First-principles data

| Formula | Functional | Work of separation [J/m^2] | Shortest distance across the interface [angstrom] | Dipole-induced potential shift at the interface [eV] |
|---|---|---|---|---|
| LaRhO3 (001) [Pnma]/Si3N4 (10-10) [P63/m] | r2SCAN+rVV10 | 2.21 | 1.42 | -1.54 |